DFT results

We ran Boltzmann equation in r2SCAN+U on Gd3CuO6 [P-1] (temperature: 300) (remark: without scattering by spins) and found that its mean lattice thermal conductivity at 300 K by the Boltzmann equation in r2SCAN+U is 3.36 W/(m K), its lattice thermal conductivity in its worst direction at 300 K by the Boltzmann equation in r2SCAN+U is 2.92 W/(m K) and its ratio of the best direction's lattice thermal conductivity to the worst's at 300 K by the Boltzmann equation in r2SCAN+U is 1.26.
When Cu2NiSiO5 [C2/m] (temperature: 300, grain: 1) is calculated with Boltzmann equation in r2SCAN+U (remark: without scattering by spins), the mean lattice thermal conductivity at 300 K by the Boltzmann equation in r2SCAN+U is 6.92 W/(m K), the lattice thermal conductivity in its worst direction at 300 K by the Boltzmann equation in r2SCAN+U is 4.31 W/(m K), the ratio of the best direction's lattice thermal conductivity to the worst's at 300 K by the Boltzmann equation in r2SCAN+U is 2.49 and the mean lattice thermal conductivity in grains of 1 nm at 300 K by the Boltzmann equation in r2SCAN+U is 0.927 W/(m K).
When ZnMnSnO4 [P4122] (temperature: 300) is calculated with Boltzmann equation in r2SCAN+U (remark: without scattering by spins), the mean lattice thermal conductivity at 300 K by the Boltzmann equation in r2SCAN+U is 12.02 W/(m K), the lattice thermal conductivity in r2SCAN+U at 300 K in the worst direction is 11.9 W/(m K) and the ratio of the best direction's lattice thermal conductivity to the worst's at 300 K by the Boltzmann equation in r2SCAN+U is 1.03.
We ran Boltzmann equation in r2SCAN+U on CoSn(PO4)2 [C2/m] (temperature: 300, grain: 50) (remark: without scattering by spins) and found that its mean lattice thermal conductivity at 300 K by the Boltzmann equation in r2SCAN+U is 7.15 W/(m K), its lattice thermal conductivity in its worst direction at 300 K by the Boltzmann equation in r2SCAN+U is 4.23 W/(m K), its ratio of the best direction's lattice thermal conductivity to the worst's at 300 K by the Boltzmann equation in r2SCAN+U is 2.09 and its mean lattice thermal conductivity in r2SCAN+U at 300 K in grains of 50 nm is 4.1 W/(m K).
When MgNi2F6 [P42/mnm] (temperature: 300) is calculated with Boltzmann equation in r2SCAN+U (remark: without scattering by spins), the mean lattice thermal conductivity at 300 K by the Boltzmann equation in r2SCAN+U is 14.18 W/(m K), the lattice thermal conductivity in r2SCAN+U at 300 K in the worst direction is 12.56 W/(m K) and the ratio of the lattice thermal conductivity in r2SCAN+U at 300 K in the best direction to that in the worst is 1.38.
When MgFeGe2O6 [C2/c] (temperature: 300) is calculated with Boltzmann equation in r2SCAN+U (remark: without scattering by spins), the mean lattice thermal conductivity at 300 K by the Boltzmann equation in r2SCAN+U is 8.85 W/(m K), the lattice thermal conductivity in r2SCAN+U at 300 K in the worst direction is 6.84 W/(m K) and the ratio of the best direction's lattice thermal conductivity to the worst's at 300 K by the Boltzmann equation in r2SCAN+U is 1.82.
When DyCrO3 [Pnma] (temperature: 300, grain: 50) is calculated with Boltzmann equation in r2SCAN+U (remark: without scattering by spins), the mean lattice thermal conductivity at 300 K by the Boltzmann equation in r2SCAN+U is 9.77 W/(m K), the lattice thermal conductivity in its worst direction at 300 K by the Boltzmann equation in r2SCAN+U is 9.43 W/(m K), the ratio of the best direction's lattice thermal conductivity to the worst's at 300 K by the Boltzmann equation in r2SCAN+U is 1.09 and the mean lattice thermal conductivity in r2SCAN+U at 300 K in grains of 50 nm is 4.2 W/(m K).
When karrooite (MgTi2O5) [Cmcm] (temperature: 300, grain: 50) is calculated with Boltzmann equation in r2SCAN+U, the mean lattice thermal conductivity at 300 K by the Boltzmann equation in r2SCAN+U is 10.90 W/(m K), the lattice thermal conductivity in its worst direction at 300 K by the Boltzmann equation in r2SCAN+U is 10.20 W/(m K), the ratio of the best direction's lattice thermal conductivity to the worst's at 300 K by the Boltzmann equation in r2SCAN+U is 1.15, the mean width of the phonons, as a share of their frequency, at 300 K by the Boltzmann equation in r2SCAN+U is 2.60 %, the share of the lattice thermal conductivity that is tunnelling between modes at 300 K by the Boltzmann equation in r2SCAN+U is 6.21 % and the mean lattice thermal conductivity in grains of 50 nm at 300 K by the Boltzmann equation in r2SCAN+U is 5.18 W/(m K).
We ran Boltzmann equation in r2SCAN+U on NiAsO3 [P-31m] (temperature: 300) (remark: without scattering by spins) and found that its mean lattice thermal conductivity at 300 K by the Boltzmann equation in r2SCAN+U is 19.07 W/(m K), its lattice thermal conductivity in r2SCAN+U at 300 K in the worst direction is 14.75 W/(m K) and its ratio of the lattice thermal conductivity in r2SCAN+U at 300 K in the best direction to that in the worst is 1.44.
We ran Boltzmann equation in r2SCAN+U on Al2VO5 [C2/c] (temperature: 300, grain: 50) (remark: without scattering by spins) and found that its mean lattice thermal conductivity at 300 K by the Boltzmann equation in r2SCAN+U is 14.30 W/(m K), its lattice thermal conductivity in its worst direction at 300 K by the Boltzmann equation in r2SCAN+U is 13.28 W/(m K), its ratio of the best direction's lattice thermal conductivity to the worst's at 300 K by the Boltzmann equation in r2SCAN+U is 1.19 and its mean lattice thermal conductivity in r2SCAN+U at 300 K in grains of 50 nm is 7.5 W/(m K).
When ErVO4 [I41/amd] (temperature: 300) is calculated with Boltzmann equation in r2SCAN+U, the mean lattice thermal conductivity at 300 K by the Boltzmann equation in r2SCAN+U is 7.82 W/(m K), the lattice thermal conductivity in r2SCAN+U at 300 K in the worst direction is 7.31 W/(m K), the ratio of the lattice thermal conductivity in r2SCAN+U at 300 K in the best direction to that in the worst is 1.21, the mean width of the phonons, as a share of their frequency, in r2SCAN+U at 300 K is 2.1 % and the share of the lattice thermal conductivity that is tunnelling between modes at 300 K by the Boltzmann equation in r2SCAN+U is 4.56 %.